First-principles data

1. Cd3In6Mg2 in P-1: r2SCAN incompressibility 45 GPa
2. HfTa3Si2 in Fmm2: r2SCAN total magnetic moment per atom 0.00 μB per atom
3. Ag2Se4SiZn in Pc, (010) surface: r²SCAN+rVV10 IP 5.86 eV
4. ordered RhIn0.2Ga0.8 in P4/mmm, (110) surface: r2SCAN surface energy σ 1.48 J m⁻²
5. AgBC4N4 in P-43m: r2SCAN incompressibility 37 GPa
6. YTaGe in P4/nmm: PBEsol calculated density 9.24 g/cm3, formation energy ΔE_cp relative to the most competing phases 0 meV per atom, electronic density of states at the Fermi level N(E_F) 0.55 per eV per atom
7. beta-Ga2O3: r²SCAN+rVV10 conduction-band density of states effective mass 0.26 m0, hole DOS mass 7.14 m0, smallest vertical gap to the next band up among states near the conduction band edge 3.25 eV, electron effective mass in the lightest direction 0.26 m0, heaviest principal electron mass 0.27 m0, splitting between the spin-up and spin-down conduction band minima 0.00 eV [experimental value: electron mass 0.284 m_e (β, single crystal, 300 K, isotropic, no detectable anisotropy, n-type, optical Hall effect)]
8. Ba7In3O2 in I4/mmm: r2SCAN average volume per atom 36.2 Å^3/atom